| Crystal | Symmetry | Functional | Remark | Result |
|---|---|---|---|---|
| YBS₃ | Pna2₁ | HSEsol | - | cell volume per atom 18.5 Å3/atom |
| Yb₃Hf₂O₇ | Cmc2₁ | hybrid DFT (HSE06) | - | cell volume per atom 13.6 Å3/atom |
| BaZr(BO₃)₂ | R-3 | hybrid DFT (HSE06) | - | calculated smallest direct gap 6.16 eV; ρ 4.36 g/cm³; decomposition energy (negative if stable) -25 meV per atom |
| TaRe₂C₂ | Cmcm | DFT (r2SCAN) | - | ΔEf 0.08 eV/atom |
| CsRbLu₂O₄ | P-6m2 | an optimally tuned hybrid (PBE-based, with a spin-orbit correction) | - | calculated smallest vertical gap minus fundamental gap at the optimally tuned hybrid level 0.36 eV |
| VCl₄ | P2/m | r2SCAN+U+rVV10 | the magnetic order is undecided | site magnetic moment (max.) 1.02 μ_B; μ_0M_s 0.10 T; lowest energy among non-FM spin configurations, referenced to FM 0.0 meV per magnetic atom |
| CsNbS₃ | Cmc2₁ | r2SCAN+rVV10 | - | ΔEf -1.33 eV/atom |
| MnU₂O₂Se₃ | I4/mmm | DFT (r2SCAN) | - | site magnetic moment (max.) 4.19 μ_B; μ_0M_s 0.68 T; magnitude of the spin polarisation P at the Fermi energy 100 %; lowest energy among non-FM spin configurations, referenced to FM 9 meV per magnetic atom |